| formula | symmetry | system | functional | remark | result |
|---|---|---|---|---|---|
| Na3PuO4 | Fmmm | Ce substituting for Pu, 1 in 4 | PBEsol+SOC | doubtful: the moment doesn't fit the electron count, so bands are partly filled on this k-mesh | net μ$_{spin}$ per cell 6.793 Bohr magnetons; highest spin moment of any atom 2.595 Bohr magnetons; maximum absolute m$_{orb}$ over all atomic sites 1.848 Bohr magnetons |
| AgNCO | R-3 | Co substituting for Ag, 16.7% Co | r²SCAN+rVV10 | - | net μ$_{spin}$ per cell 2 Bohr magnetons; highest spin moment of any atom 1.864 Bohr magnetons |
| monoclinic Ca$_4$Hf$_4$O$_{11}$ | Pm | $\mathrm{La_{Hf}}$ defect (6-fold site), substitution level 1/8 | DFT (PBEsol) | - | net μ$_{spin}$ per cell 1 Bohr magnetons; highest spin moment of any atom 0.035 Bohr magnetons |
| AgAlS2 | P3m1 | Mo substituting for Ag, 1 in 9 | DFT (PBEsol) | - | net μ$_{spin}$ per cell 5 Bohr magnetons; highest spin moment of any atom 2.655 Bohr magnetons |
| Mo7Ni | Im-3m | Co substituting for Ni, 1 in 4 | TM | doubtful | net μ$_{spin}$ per cell 2.179 Bohr magnetons |
| monoclinic SrTiF$_5$ | C2/c | neutral $\mathrm{F_{i}}$ defect, supercell size: 28 atoms | mBEEF | - | net μ$_{spin}$ per cell 3 Bohr magnetons; highest spin moment of any atom 0.908 Bohr magnetons |
| orthorhombic Sc$_5$InN$_6$ | Pmmm | neutral $\mathrm{N_{i}}$ defect, supercell size: 48 atoms | DFT (r2SCAN) | - | net μ$_{spin}$ per cell 1 Bohr magnetons; highest spin moment of any atom 0.195 Bohr magnetons |
| orthorhombic CuGeO$_3$ | - | $\mathrm{Pt_{Ge}}$ defect, substitution level 1/8 | r²SCAN+D3(BJ) | not the ground state; doubtful | net μ$_{spin}$ per cell 8 Bohr magnetons |
| monoclinic KMnF$_2$Cl$_2$ | C2/m | neutral $\mathrm{Va_{F}}$ defect, supercell size: 24 atoms | vdW-DF-C09 | not the ground state | net μ$_{spin}$ per cell 17 Bohr magnetons; highest spin moment of any atom 4.501 Bohr magnetons |
| trigonal GaAl$_5$As$_2$Sb$_4$ | P3m1 | $\mathrm{Mg_{Ga}}$ defect, substitution level 1/4 | DFT (r2SCAN) | doubtful: the moment doesn't fit the electron count, so bands are partly filled on this k-mesh | net μ$_{spin}$ per cell 0.556 Bohr magnetons; highest spin moment of any atom 0.065 Bohr magnetons |
| TiO$_2$-II | Pbcn | $\mathrm{Rh_{Ti}}$ defect, substitution level 1/8 | DFT (LDA) | - | net μ$_{spin}$ per cell 1 Bohr magnetons; highest spin moment of any atom 0.515 Bohr magnetons |
| triclinic Ga$_8$TeSe$_5$S$_2$ | P1 | $\mathrm{Ge_{Ga}}$ defect (site 6 of 8), substitution level 1/16 | TASK | doubtful: the moment doesn't fit the electron count, so bands are partly filled on this k-mesh | net μ$_{spin}$ per cell 0.556 Bohr magnetons; highest spin moment of any atom 0.100 Bohr magnetons |